[PBEsol] U-V compound UV2 [#227], under uniaxial strain of +1.5% in the [001] direction: mean density of states in a window of roughly ±0.2 eV centred on E_F = 1.953 states/eV per atom, E_strained − E_unstrained = 1.759 meV/atom, uniaxial stress (tension positive) = 2.419 GPa
[PBEsol0] Fr4Mg2Se3O [Cm]: theoretical band-gap energy = 3.12 eV
[r2SCAN] TiCuPt3Al [Amm2], on the lattice of TiCuAg3Al: mean NN distance = 2.641 Å, average nearest-neighbor distance at the 14-coordinate Pt site = 2.929 Å
[mBJ] cesium silver cadmium selenide (CsAgCdSe2) [#119]: direction-averaged hole mass m_h (harmonic mean) = 0.842 m₀, median energy of optical transitions = 6.070 eV